Calculated properties

We ran r²SCAN+rVV10 on a C atom (bonded to 3 H and Si; one of 3 alike) of intact adsorbed SiHMe3 on F-terminated m-HfO2(-111) (18.3 F nm⁻²) (θ = 0.76 nm⁻²) (remark: the surface is metastable, as it has a lower form; a bond of the surface opens) and found that its C–H bond length is 1.09 angstrom, its C–Si bond length is 1.85 angstrom and its perpendicular height above the outermost heavy atom of the adsorbate-free substrate is 1.7 angstrom. When a Cl atom (bonded to B) of intact adsorbed BCl3 on NH2/H-terminated AlN(10-10) (one NH2 on each top-layer Al, one H on each top-layer N) (θ = 1.08 nm⁻²) is calculated with PBEsol ΔSCF on r²SCAN+rVV10 geometries (remark: its lab check passed, but had no case like this), the Cl 2p3/2 core-level binding energy (CLBE, from the surface's pre-adsorption vacuum level, aligned to one measured peak) is 203.24 eV. When an ordered alloy with Mg on 1 of 8 Ga sites in GaN (P63mc) (wurtzite structure, neutral Ga7MgN8 cell of symmetry P3m1) is calculated with r2SCAN, the lattice constant a_avg expressed for the parent unit cell is 3.204 angstrom and the mean c lattice constant per host cell is 5.218 angstrom. We ran r²SCAN+rVV10 with HSE06 band edges on Cu on Hf's site in 1T-HfS2 (P-3m1) (remark: a lower state may be missing; such peaks were too low in GaN; this method missed its lab check on levels) and found that its E_em (radiative h⁺ capture, initial charge -2) is 0.42 eV. When Co in an interstitial position neighboring a Ga substitutional in Si (charge 0, spin 1, about C3v symmetry, nucleus: Ga with 4 Si at 2.35 to 2.45 Å and 1 Co at 2.43 Å, part of the defect, 2.43 Å from the atom with the most spin) is calculated with r²SCAN on HSE06 geometries (remark: the isotropic part lacks core polarization; in a test radical the isotropic part was over 25% off the all-electron value), the Fermi contact term for ⁶⁹Ga is 1.86 MHz and the dipolar hyperfine coupling T(⁶⁹Ga) (A∥ = A_iso + 2T) is -7.28 MHz. When an O interstitial neighboring a Zr dopant on a Si site in quartz (SiO2) (P3_221, trigonal) (charge +1, spin 1/2, about C1 symmetry, nucleus: Si with 4 O at 1.60 to 1.64 Å, 3.52 Å from the atom with the most spin) is calculated with r²SCAN on HSE06 geometries (remark: the isotropic part lacks core polarization), the A_iso(²⁹Si) is -0.20 MHz and the ²⁹Si dipolar hyperfine coupling T (A∥ = a_iso + 2T) is -0.31 MHz. We ran ωB97M-V//ωB97X-D3(BJ) on the gas-phase ion-pair formation e⁻ + Co(NH2)(iPr-amd) → Co(iPr-amd)⁺ + NH2⁻ + e⁻ (iPr-amd: N,N'-diisopropylacetamidinato) (remark: not checked against measurements) and found that its thermodynamic threshold energy at 0 K is 8.83 eV. When an Ag substitutional in Ge (ground-state configuration in each charge state) is calculated with HSE06 (remark: the spin is unsure), the defect relaxation volume for q = 0 is 6.7 Å³, the biaxial strain coefficient of the formation energy, (001) plane, tensile strain positive, charge state q = 0 is -39 meV/% and the strain coefficient of the formation energy for uniaxial stress along [110], tension positive, charge state q = 0 is -19 meV/%. When a Tc dopant on a Zr site in baddeleyite (ZrO2) (charge +2, spin 1/2, about C1 symmetry, nucleus: O with 1 Tc at 1.98 Å and 2 Zr at 2.12 to 2.13 Å, 1.98 Å from the atom with the most spin) is calculated with DD-PBE0 on HSE06 geometries, the Fermi contact hyperfine coupling a_iso of ¹⁷O is -0.36 MHz, the uniaxial hyperfine constant b of the oxygen-17 nucleus (A∥ = a + 2b) is -4.50 MHz, the ¹⁷O quadrupole coupling constant is -5.08 MHz and the site spin magnetisation (Voronoi-cell integration) is 0.013 electrons. We ran DD-r²SCAN on interstitial N in alpha-Al2O3 (R-3c) (net spin 0 μB at charge +3 and 1 μB at charge +2) (remark: the same atoms are lower as another defect) and found that its E(+3/+2) - E_VBM is 2.24 eV and its E_CBM - E(+3/+2) is 7.91 eV. We ran ωB97X-D3(BJ) on the pre-reactive complex for the silylation reaction ScBr3 + SiHCl3 → Sc(SiCl3)Br2 + HBr in the gas phase (spin singlet) and found that its d(H–Br) for the bond formed by the reaction is 3.14 angstrom and its Mayer bond order of the new H–Br bond made by the reaction is 0.00. When P segregant at the Σ11 (113)[1-10] STGB in fcc Ag (0.70 nm² per solute atom) is calculated with r2SCAN (remark: this method missed its lab check), the E_seg at the most favorable segregation site, relative to a substitutional site in bulk Ag (negative if bound) is -0.07 eV. When the gas-phase dissociative electron attachment e⁻ + Te(tBu)Cl → TeCl + tBu⁻ is calculated with r²SCAN-D4//ωB97X-D3(BJ) (remark: not checked against measurements), the thermodynamic threshold energy at 0 K is 2.05 eV. We ran binary-encounter-Bethe (BEB) theory on G0W0 levels//ωB97X-D3(BJ) on gaseous Zr(NH2)3 (name: triamidozirconium) (remark: not checked against measurements) and found that its peak value of the total electron ionisation cross-section Q_ion is 14.9 Å² and its electron energy at the ionization cross section maximum is 70 eV. When an O atom (bonded to 4 Zn; 3.12 Å from the defect) at an O vacancy holding one H (charge -1; as H on metal; the missing O was bonded to 4 Zn; nearest metals Zn at 1.7 Å, Zn at 1.8 Å, Zn at 2.3 Å, Zn at 3.2 Å and Zn at 3.4 Å) in a-In-Zn-O (cation ratio In:Zn = 1:2) is calculated with LAK on r²SCAN geometries (remark: such values missed their lab check; a learned potential made the glass; it may ionize in a larger cell; metals trap two of the electrons, and in HSE06 such forms are almost never as stable as charge +1; includes a lasting rearrangement of the glass), the C_Q (e²qQ/h) of ¹⁷O is -2.03 MHz. We ran optB88-vdW//rev-vdW-DF2 on O3 adsorbed on the Ir(211) surface precovered with 9.1 × 10^14 O atoms/cm² (supercell area of 1.09 nm²) (remark: the same calculation in rev-vdW-DF2 missed its lab check on clean surfaces; the layer rearranges into a higher form than its reference, and a lower one may exist; an adsorbed state may be short-lived; it may split as it lands; the layer has a lower arrangement that the search missed; the search may have missed a lower arrangement of the layer) and found that its energy of adsorption (negative = exothermic) is -1.21 eV.